With r2SCAN+U, we obtain for Ca7Cu8NiO16 (Amm2) a heat of formation of -1.88 eV/atom.

With HSE06+D3, we obtain for Ba2AsF (#61) a heat of formation of -2.35 eV/atom.

Calculations on BiK2F7 (#14) with HSE06 hybrid DFT yield a heat of formation of -2.41 eV/atom.

With HSE06 hybrid DFT, we obtain for Ga5Li3N6 (#8) a heat of formation of -0.50 eV/atom.

Calculations on V3TlS6 (#8) with r2SCAN meta-GGA yield a heat of formation of -1.01 eV/atom.

Calculations on CuPF6 (#148) with r2SCAN meta-GGA yield a heat of formation of -2.36 eV/atom.

Calculations on WNiO4 (#109) with r2SCAN+U yield a heat of formation of -1.88 eV/atom. Experiment gives WNiO4 (monoclinic, P2/c) a formation enthalpy of -1128.8 kJ/mol (298 K).

Calculations on Bi4Se2S (R-3m) with r2SCAN+D4 yield a heat of formation of -0.31 eV/atom.